Compound, Space group, Case, Functional, Remark, Vertical photoionization energy (hole release from charge +1) [eV]
monoclinic hafnium(IV) oxide, P2_1/c, "strontium–hydrogen complex (Sr_Hf–H_i), total magnetization (μB): 0 for q = +1, 1 for q = 0", DD-r²SCAN, one charge is never the lowest (negative U); the host also self-traps holes; such values missed their lab check, 5.68